Simulation summary

* NaSO2Br(010) slab in P2_1/m, monoclinic, 11.0-Å-thick slab: OFR2 electron affinity 4.55 eV
* PtY5S4(100) slab in I4/mmm, tetragonal, 7.8-Å-thick slab: r²SCAN+SOC density of states within about 0.2 eV of the Fermi level 0.580 states/eV per atom
* scheelite-type WBaO4: rSCAN (remark: doubtful: it includes the strain energy of another functional's geometry) formation energy -2.88 eV per atom [experimental value: formation enthalpy = -407.7 kcal/mol (298 K)]
* AuAg3Se2(10-10) slab in R32, rhombohedral, 4.2-Å-thick slab: DFT-PBEsol electron affinity 3.99 eV
* B2 W0.5Mo0.5, neutral W vacancy defect (VW), supercell size: 32 atoms, chemical potential limit: W-rich: MACE-MPA-0 (machine-learned potential) formation energy 3.04 eV
* Fe5Co3Pt2 in P4/mmm: HISS computed band gap 0.00 eV
* V2Sc(110) slab in I4/mmm, tetragonal, 4.5-Å-thick slab: PBEsol+DMFT largest lasting moment of a d shell in the paramagnet 0.543 μB, largest instantaneous moment of a d shell 2.058 μB, mass enhancement of the quasiparticles 1.460
* Mo5Nb4Ti in P4/mmm, tetragonal: PET-MAD-S 1.6 (machine-learned potential) volume 16.7 Å³ per atom
* TaAgSe3 in Cmcm, orthorhombic: MS-PBEl computed band gap 0.00 eV
* Pd2ScMg2 in P-3m1, trigonal: DFT-r2SCAN density of states within about 0.2 eV of the Fermi level 0.528 states/eV per atom
* Mo6W5Ta(001) slab in Immm, orthorhombic, 20.1-Å-thick slab: DFT-HSE06 (remark: doubtful: it includes the strain energy of another functional's geometry) surface energy 3.54 J/m²
* CdMgSSe in Pmc2_1, orthorhombic, P dopant on a S site (PS), sublattice concentration 1/8: r²SCAN+D3(BJ) computed widest gap near the Fermi level 1.438 eV, computed gap between filled and empty levels 0.592 eV
* HfSe in I4_1md, tetragonal, I dopant on a Se site (ISe), sublattice concentration 1/18: DFT-HSE06 (remark: doubtful: it includes the strain energy of another functional's geometry) substitution energy 3.60 eV
* BaCF(010) slab in C2/m, monoclinic, 6.5-Å-thick slab: DFT-PBEsol ionization potential 3.90 eV
* Cd4MgHgZn2Te8 in Imm2: PET-OMAD-S+D3(BJ) (machine-learned potential) formation energy -0.30 eV per atom
* SnGe3C2 in P3m1, neutral Ge vacancy (site 1 of 3), 24-atom cell, from the pure elements: r²SCAN+D3(BJ) (remark: doubtful: it includes the strain energy of another functional's geometry) formation energy 0.71 eV
* RhSc6As2 in P-62m, hexagonal: DFT-HSE06 (remark: doubtful: it includes the strain energy of another functional's geometry) formation energy -0.99 eV per atom
* RhCs4O4 in C2/m, monoclinic, P dopant on an O site (PO), sublattice concentration 1/16: r²SCAN+rVV10 net spin moment of the cell 9 μB, largest spin moment on one atom 1.460 μB
* In3SeF7, neutral F vacancy (site 1 of 3) in a sheet, 33-atom cell, from the pure elements: DFT-PBEsol formation energy 4.40 eV
* Mo3BaTe3, (0001)-oriented film, ~11 Å thick, outermost Ba replaced by Sr: DFT-PBEsol work function 3.47 eV
* Ir3UB2 in P6/mmm, hexagonal, Rh dopant on an Ir site (RhIr), sublattice concentration 1/18: PET-OMat-S (machine-learned potential) substitution energy -0.07 eV
* Y8Si3PTe4 in R-3m, rhombohedral, neutral Si self-interstitial (Si_{i}), 32-atom simulation cell: mBEEF density of states within about 0.4 eV of the Fermi level 0.243 states/eV per atom
* double perovskite MgBa2TeO6, Sc dopant on a Ba site (ScBa), sublattice concentration 1/8: DFT-r2SCAN lattice constant a 8.150 Å, mean distance from the doped site to its 12 nearest neighbours 2.740 Å, change in volume per atom 0.444 %
* SiGe3O8 in P21212: DFT-r2SCAN computed band gap 4.52 eV
* SrSiO3 in P-1, Fe substituting for Si (site 3 of 3), 1 in 6: DFT-PBEsol net spin moment of the cell 4 μB, largest spin moment on one atom 2.760 μB
* Pt5S2Se6Te2 in P1, triclinic, Sb dopant on a Te site (SbTe) (site 1 of 2), sublattice concentration 1/4: r²SCAN+D3(BJ) lattice constant a 3.757 Å, lattice constant b 5.135 Å, lattice constant c 16.42 Å, mean distance from the doped site to its 3 nearest neighbours 2.649 Å, change in volume per atom -1.509 %
* MgPSe3 in R-3, rhombohedral, atomically thin sheet, 2-layer slab: HSEsol computed smallest direct gap 2.998 eV
* Be2Ge2PSbAs2 in C2, monoclinic: DFT-HSE06 volume 20.3 Å³ per atom
* ErSCl in Pmmn, orthorhombic, atomically thin sheet, 2-layer slab: rVV10 net magnetic moment 1.00 μB per atom
* Sn3NiPt2La3, (10-10)-oriented film, around 13 Å in thickness, indices relative to the ordered structure's axes: HISS computed band gap 0.00 eV
* In2Sr2O5(100) slab in C2/m, monoclinic, 4.8-Å-thick slab: HSEsol computed band gap 2.31 eV
* Mg2EuSiGe in Cmcm, orthorhombic: PET-OMat-S (machine-learned potential) shear modulus (Hill average) 29.38 GPa, Young's modulus (Hill average) 74.02 GPa, highest zone-centre vibration of the computed cell 328.7 cm⁻¹, energy of mixing from EuMg2Ge2 and EuMg2Si2 in the I4/mmm structure 2.083 meV/atom, Poisson's ratio (Hill average) 0.260, longitudinal speed of sound in a polycrystal 4.485 km/s